Computed values

crystal & symmetry & system & method & remark & result \\
\hline
metal-insulator-metal stack (amorphous Ta$_2$O$_5$, TiN(001) electrodes) & - & model's 22 O atoms bonded to two Ta and one Ti in the amorphous Ta2O5 in a stack & PBEsol on r2SCAN geometries & atoms' shifts narrowly missed their lab check; one small model of the interface; the shift's zero is unsure by a few tenths of an eV & site-averaged initial-state O 1s XPS shift relative to the mean line 3 to 5.5 Å away from the metal in amorphous Ta$_2$O$_5$ 0.24 eV; lowest O 1s binding energy shift in the initial-state approximation, relative to the average binding energy in amorphous Ta$_2$O$_5$ at 3–5.5 Å from the metal -0.16 eV; maximum initial-state ΔE$_B$(O 1s) relative to the mean E$_B$ at 3–5.5 Å from the metal in amorphous Ta$_2$O$_5$ 0.78 eV \\
clean Mo(110) & - & surface Mo atom (bonded to 10 Mo, and to 2 C of the adsorbate; level with the adsorbate-free surface's top heavy atom; one of 3 alike) beside intact adsorbed benzaldehyde, surface concentration Γ = 0.89 nm⁻² & PBEsol ΔSCF on r2SCAN+rVV10 geometries & its lab check passed, but had no case like this & binding energy of the Mo 3d5/2 photoemission line (zero at the Fermi level, calibrated using one measured line) 227.81 eV; XPS chemical shift of Mo 3d5/2 from the substrate component -0.09 eV \\
wurtzite AlN & #186 & Zn$_{i}$ & HSE06 hybrid DFT & a lower state may be missing; a charge may not be stable; this method missed its lab check & lowest charge state that is stable -1 e \\
dimer-reconstructed Si(100)-(2×1) surface with each dimer atom capped by one H & - & etch step (*Ge)2(*SiH)SiH + F2(g) → (*Ge)(*SiH)SiHF + *GeF (F2 breaking the Si-Ge back bond; Ge in place of two of the site's Si neighbours), in-plane supercell area: 1.18 nm2 & r2SCAN+rVV10 & not checked against measurements & reaction energy with the separated reactants as the zero of energy -6.27 eV \\
a-InGaZnO (In:Ga:Zn = 10:1:1) & - & H atom (of a hydroxyl; nearest O at 0.992 and 1.69 Å; its O has In at 2.12 Å (which has 6 O), In at 2.12 Å (5 O)) at interstitial H (charge -1; as a hydroxyl; nearest metals In at 2.6 Å, In at 2.6 Å, In at 2.6 Å, In at 2.7 Å and In at 3.4 Å) & r2SCAN meta-GGA & such values missed their lab check, which had only other elements; a learned potential made the glass; it may ionize in a larger cell; metals trap two of the electrons, and in HSE06 such forms are almost never as stable as charge +1 & ²H quadrupole coupling constant C_Q 0.210 MHz; asymmetry parameter of the nuclear quadrupole interaction 0.10 \\
InGaZnO$_4$ (amorphous, low density, 5.53 g/cm³) & - & O atom (bonded to 1 In, 1 Ga and 1 Zn; 2.50 Å from the defect) at an O vacancy holding two H (charge +2; as one H on metal and a hydroxyl; the missing O was bonded to 1 In and 2 Ga; nearest metals Ga at 1.7 Å, In at 2.2 Å, Ga at 2.5 Å, Zn at 3.0 Å and Ga at 3.5 Å) & r2SCAN meta-GGA & such values missed their lab check; a learned potential made the glass & C_Q(¹⁷O) 5.56 MHz; asymmetry parameter of the nuclear quadrupole interaction 0.50 \\
B2 ScAl & Pm-3m & - & TASK & not checked against measurements & combined area of the spin-up and spin-down Fermi surfaces 14.4 Å⁻²; ⟨v$_F$⟩ 5.79 ×10⁵ m/s; density of states at the Fermi level 0.304 states/(eV atom) \\
non-crystalline SiO$_2$ with 4.1 surface OH groups per square nanometer & - & bis(ethylcyclopentadienyl)ruthenium adsorbed on a full inhibitor layer of tris(dimethylamino)(methyl)silane (bound by SiMe(NMe2)3 + H* → SiC5H15N2* + C2H7N; 1.4 per nm²), 1.45 nm² periodic slab model & HSE06-D3(BJ)//r2SCAN+rVV10 & not checked against measurements; one patch of a glass that a learned potential made; the slab has a lower form & molecular adsorption energy (negative if bound) -0.96 eV \\